First-principles data

According to r2SCAN+rVV10, MgSeO3 [Pnma] has a total magnetic moment per atom of 0.00 μB per atom.
According to hybrid DFT (HSE06), KBaInSb2 (potassium barium indium antimonide) [Ima2, #46] has a total magnetic moment per atom of 0.00 μB per atom.
At the DFT (r2SCAN) level, Y3ONSe2 [C2/m, #12] shows a total magnetic moment per atom of 0.00 μB per atom.
According to DFT (r2SCAN), YRe2SiC [Cmcm, #63] has a total magnetic moment per atom of 0.00 μB per atom.
At the DFT (PBE) level, the Nb-Pt compound Nb5Pt3 [C2, #5] shows a total magnetic moment per atom of 0.00 μB per atom.
According to r2SCAN+rVV10, Sn4O(PO4)2 [I4_1/a, #88] has a total magnetic moment per atom of 0.00 μB per atom.
At the r2SCAN+D4 level, Li6GaAs3 (lithium gallium arsenide) [R-3c, #167] shows a total magnetic moment per atom of 0.00 μB per atom.
At the DFT (r2SCAN) level, Hf3B2C2 [R-3m, #166] shows a total magnetic moment per atom of 0.00 μB per atom.
At the DFT (r2SCAN) level, Hg3S2F2 [I2_13, #199] shows a total magnetic moment per atom of 0.00 μB per atom.
According to DFT (r2SCAN), ScBeB4 [Cmmm] has a total magnetic moment per atom of 0.00 μB per atom.
According to DFT (r2SCAN), sodium sulphate-III has a total magnetic moment per atom of 0.00 μB per atom.
According to DFT (r2SCAN), the Ca-Pd-Ga compound CaPdGa3 [Cmcm, #63] has a total magnetic moment per atom of 0.00 μB per atom.
At the DFT (r2SCAN) level, the Ba-Rh-Zn compound BaRh3Zn2 [P6/mmm, #191] shows a total magnetic moment per atom of 0.00 μB per atom.
At the r2SCAN+rVV10 level, TaNbNF7 [Ima2] shows a total magnetic moment per atom of 0.00 μB per atom.
According to DFT (r2SCAN), BaPdHfS3 [Cmcm] has a total magnetic moment per atom of 0.00 μB per atom.
At the DFT (r2SCAN) level, CsK3AuSb (cesium potassium gold antimonide) [Cmcm, #63] shows a total magnetic moment per atom of 0.00 μB per atom.
According to DFT (r2SCAN), LiPt3Hg2H [P4/mmm] has a total magnetic moment per atom of 0.00 μB per atom.
According to DFT (r2SCAN), the Sr-In-Pb compound Sr6In4Pb [P4/mmm, #123] has a total magnetic moment per atom of 0.00 μB per atom.
At the DFT (r2SCAN) level, Ba2P [Pnma] shows a total magnetic moment per atom of 0.32 μB per atom.
At the DFT (r2SCAN) level, Mn2FeCoNi [Cmcm] shows a total magnetic moment per atom of 0.00 μB per atom.
At the DFT (r2SCAN) level, ScTc [Pmma] shows a total magnetic moment per atom of 0.00 μB per atom.
According to DFT (r2SCAN), sodium tetrafluoroaluminate [R-3m, #166] has a total magnetic moment per atom of 0.00 μB per atom.
At the DFT (r2SCAN) level, PtAuAl4 [R-3m] shows a total magnetic moment per atom of 0.00 μB per atom.
At the r2SCAN+rVV10 level, potassium plumbate [Cmc2_1, #36] shows a total magnetic moment per atom of 0.00 μB per atom.